Calculations on Ba2TeI (R-3m) with r²SCAN+rVV10 yield a shortest Ba–Te bond length of 3.41 angstrom and a shortest Ba–I bond length of 3.56 angstrom.
Calculations on KNa3Au2As2 (Pm) with r2SCAN meta-GGA yield a shortest Au–As bond length of 2.50 angstrom, a shortest Na–As bond length of 2.98 angstrom and a shortest K–As bond length of 3.17 angstrom.
Calculations on CoGa2Al6 (Immm) with r2SCAN meta-GGA yield a shortest Co–Al bond length of 2.36 angstrom and a shortest Ga–Al bond length of 2.60 angstrom.
With r²SCAN+U, we obtain for CoGa2F9 (C2/m) a shortest Co–F bond length of 1.85 angstrom and a shortest Ga–F bond length of 1.86 angstrom.
With r²SCAN+rVV10, we obtain for C6H3N3O9 (P2_1) a shortest H–O bond length of 1.00 angstrom, a shortest O–N bond length of 1.22 angstrom, a shortest C–O bond length of 1.30 angstrom and a minimum C–C interatomic distance of 1.39 angstrom.
With r2SCAN meta-GGA, we obtain for K3Li2ScF9 (P-3m1) a shortest Li–F bond length of 1.95 angstrom, a shortest Sc–F bond length of 2.00 angstrom and a shortest K–F bond length of 2.79 angstrom.
Calculations on Ag6ZnAl5 (C2/m) with r2SCAN meta-GGA yield a shortest Ag–Al bond length of 2.78 angstrom and a shortest Ag–Zn bond length of 2.79 angstrom.
With r2SCAN meta-GGA, we obtain for TaPd9Ga2 (P4/mmm) a shortest Pd–Ga bond length of 2.69 angstrom, a minimum Pd–Pd interatomic distance of 2.74 angstrom and a shortest Ta–Pd bond length of 2.74 angstrom.
Calculations on C4H10CuIN2 (C2/m) with r²SCAN+rVV10 yield a shortest N–H bond length of 1.02 angstrom, a shortest H–C bond length of 1.09 angstrom, a shortest N–Cu bond length of 2.10 angstrom and a shortest Cu–I bond length of 2.63 angstrom.
Calculations on AlTa4Te6Se2 (Imm2) with r²SCAN+rVV10 yield a shortest Ta–Se bond length of 2.51 angstrom, a shortest Al–Te bond length of 2.60 angstrom and a shortest Ta–Te bond length of 2.72 angstrom.
With r2SCAN meta-GGA, we obtain for Y2CuAl (Fm-3m) a shortest Y–Al bond length of 3.09 angstrom and a shortest Y–Cu bond length of 3.09 angstrom.
Calculations on Na3PaPu2S6 (C2/m) with r2SCAN meta-GGA yield a shortest Pa–S bond length of 2.76 angstrom, a shortest Pu–S bond length of 2.83 angstrom and a shortest Na–S bond length of 2.91 angstrom.
Calculations on Ca4In3Ge4 (C2/m) with r2SCAN meta-GGA yield a minimum Ge–Ge interatomic distance of 2.53 angstrom, a shortest In–Ge bond length of 2.77 angstrom and a shortest Ca–Ge bond length of 3.06 angstrom.
With r²SCAN+rVV10, we obtain for β-Sb2Te3 (C2/m) a shortest Sb–Te bond length of 2.97 angstrom.
With r2SCAN meta-GGA, we obtain for LaYGa4 (P6/mmm) a minimum Ga–Ga interatomic distance of 2.44 angstrom, a shortest Y–Ga bond length of 3.19 angstrom and a shortest La–Ga bond length of 3.33 angstrom.
Calculations on C30H40Br2O2S2 (P-1) with r²SCAN+rVV10 yield a shortest C–H bond length of 1.08 angstrom, a shortest C–O bond length of 1.36 angstrom, a minimum C–C interatomic distance of 1.37 angstrom, a shortest C–S bond length of 1.72 angstrom and a shortest C–Br bond length of 1.89 angstrom.
With r2SCAN meta-GGA, we obtain for ScTiZn2 (P4/mmm) a shortest Sc–Zn bond length of 2.80 angstrom and a shortest Ti–Zn bond length of 2.80 angstrom.
Calculations on Sr2Pt6GeP (Pmmn) with r2SCAN meta-GGA yield a shortest Pt–P bond length of 2.33 angstrom, a shortest Pt–Ge bond length of 2.50 angstrom and a shortest Sr–Pt bond length of 3.09 angstrom.
Calculations on C14H12MnN6O6 (P2_1/c) with r²SCAN+rVV10 yield a shortest O–H bond length of 0.98 angstrom, a shortest N–H bond length of 1.03 angstrom, a shortest C–H bond length of 1.08 angstrom, a shortest C–O bond length of 1.24 angstrom, a shortest C–N bond length of 1.31 angstrom and a minimum C–C interatomic distance of 1.38 angstrom.
With r²SCAN+rVV10, we obtain for triarsenic acid (P-1) a shortest H–O bond length of 0.98 angstrom and a shortest As–O bond length of 1.68 angstrom.
With r²SCAN+U, we obtain for MnPtHfO6 (P4_2nm) a shortest Mn–O bond length of 1.91 angstrom, a shortest Pt–O bond length of 2.00 angstrom and a shortest Hf–O bond length of 2.04 angstrom.
With r²SCAN+rVV10, we obtain for C8H10N4NiO6S2 (P-1) a shortest O–H bond length of 0.98 angstrom, a shortest N–H bond length of 1.03 angstrom, a shortest C–H bond length of 1.08 angstrom, a shortest C–O bond length of 1.27 angstrom, a shortest C–N bond length of 1.34 angstrom and a shortest C–S bond length of 1.69 angstrom.
With r²SCAN+rVV10, we obtain for Ba3SrI8 (I4/mmm) a shortest Sr–I bond length of 3.49 angstrom and a shortest Ba–I bond length of 3.56 angstrom.
With r2SCAN meta-GGA, we obtain for MnRh4Ga3 (Pmmm) a shortest Rh–Ga bond length of 2.55 angstrom and a shortest Mn–Rh bond length of 2.61 angstrom.